First-principles data

Q: What does r2SCAN meta-GGA give for Sr2AgHg [Amm2]?
A: The enthalpy of formation is -0.4 eV/atom.

Q: What does r2SCAN meta-GGA give for Sn2Ir3Ca [P6/mmm, No. 191]?
A: The enthalpy of formation is -0.3 eV/atom.

Task: estimate the r2SCAN meta-GGA result for Ga2BaGeO6 [C2/c, No. 15].
Answer: enthalpy of formation -2.2 eV/atom

Task: estimate the r2SCAN meta-GGA result for Sr3Ba2Si4 [P21/c, No. 14].
Answer: enthalpy of formation -0.5 eV/atom